According to transition-state theory on HSE06-D3(BJ)//r2SCAN+rVV10, the reaction O-H* + RuO4 → O-RuO3(OH)* at a full inhibitor layer of pivalic acid (bound by tBuCOOH + OH* → C5H9O2* + H2O; 2.8 per nm²), less one molecule per cell, on amorphous SiO2 with 4.1 OH/nm² (in-plane cell area 1.45 nm², pressure of the gas 10 Pa) (remark: not checked against measurements; its electronic state is in doubt; one patch of a glass that a learned potential made; the product can fall back, so it assumes a further step that takes 1 s; the slab has a lower form; with estimated vibrations) has a log10 of the net turnover frequency in s⁻¹ at 150 °C, neglecting competing reactions of -21.4, a log10 of the net turnover frequency in s⁻¹ at 250 °C, neglecting competing reactions of -19.7 and a log10 of the net turnover frequency in s⁻¹ at 350 °C, neglecting competing reactions of -18.4.
At the r2SCAN meta-GGA level, an In atom (with a share of the trapped electrons; neighbours O at 2.14, 2.29 and 2.37 Å; H at 2.16 Å; nearest metal In at 2.96 Å; 1.62 Å from the defect) at an O vacancy holding one H (charge -1; as H on metal; the missing O was bonded to 3 In; nearest metals In at 1.6 Å, In at 2.1 Å, In at 2.2 Å, Ga at 2.9 Å and Ga at 3.5 Å) in a-InGaZnO4 (cooling rate 3 K/ps) (remark: a learned potential made the glass; metals trap two of the electrons, and in HSE06 such forms are almost never as stable as charge +1) shows a defect-induced increase in the s-electron population of the atom's sphere of 0.23.
At the DD-PBE0 on HSE06 geometries level, interstitial Ge in diamond cubic Si in Fd-3m (charge +1, spin 1/2, about C3v symmetry, nucleus: Si with 4 Si at 2.36 Å, 6.75 Å from the atom with the most spin) (remark: this charge is never the stable one; probably depends on the cell's size; the isotropic part lacks core polarization) shows a Fermi-contact hyperfine coupling a for silicon-29 of -13.4 MHz and an anisotropic HF interaction constant b for ²⁹Si (defined by A∥ = a + 2b) of -0.37 MHz.
At the RPBE + dilute-defect thermodynamics level, an Al interstitial (Al_i) in Zr4Al3 in P6/mmm (Al-Al dumbbell on the Al site, approximately along ⟨112⟩) (remark: not checked against measurements) shows an effective defect formation energy E_f,eff from the local Arrhenius slope of concentration at 300 °C, stoichiometric compound of 4.03 eV, an apparent activation energy of defect formation at 300 °C for a 0.2 at.% Al excess of 3.21 eV and an apparent activation energy of defect formation at 300 °C for a 0.2 at.% Zr excess of 4.84 eV.